* TiNbRu2 in P4/mmm: PBE (remark: doubtful: it includes the strain energy of another functional's geometry) ΔHf -0.45 eV per atom
* cubic perovskite barium tin oxide, initial symmetry P4mm: PBEsol ΔHf -2.26 eV per atom
* GeBi₂Te₄ in I4̄m2, tetragonal: PBEsol ΔHf -0.05 eV per atom; vs lab value: GeBi2Te4 (R-3m): formation enthalpy -114 kJ/mol, or -0.169 eV/atom
* ordered Mg₀.₅Zn₀.₅O in C2, monoclinic: SevenNet-l3i5 (machine-learned potential) ΔHf -2.02 eV per atom
* ordered Zr₀.₅Hf₀.₅Si₂ in C2/m, monoclinic: SevenNet-0 (machine-learned potential) ΔHf -0.62 eV per atom
* lithium vanadium niobium oxide (Li₂VNbO₆) in Amm2, orthorhombic: PBEsol ΔHf -2.42 eV per atom
* hafnium ruthenium iridium oxide (HfRu₂IrO₈) in Pmmm, orthorhombic: PBEsol (remark: doubtful: it includes the strain energy of another functional's geometry) ΔHf -1.59 eV per atom
* SnGe7 in P3m1: SevenNet-0 (machine-learned potential) ΔHf 0.02 eV per atom